Computed values

| crystal | system | functional | remark | Zn 2p3/2 core-level shift with respect to the substrate line [eV] | Zn 2p3/2 BE shift from the substrate line (initial-state part only) [eV] | core-hole screening contribution to the Zn 2p3/2 BE shift relative to the substrate signal [eV] |
|---|---|---|---|---|---|---|
| fluorinated hexagonal (wurtzite) ZnO(10-10) with a surface F density of 11.9 nm⁻² | surface Zn atom (bonded to O and 2 F, and to O of the adsorbate; 0.9 Å below the adsorbate-free surface's top heavy atom; one of 2 alike) beside reacted acetylacetone (enol) (split into C5H7O2 (on Zn) and H (on O)), adsorption density 0.75 nm⁻² | r2SCAN ΔSCF on r2SCAN+rVV10 geometries | its lab check passed, but had no case like this; the surface is metastable, as it has a lower form; other products may be lower | -0.02 | -0.67 | 0.65 |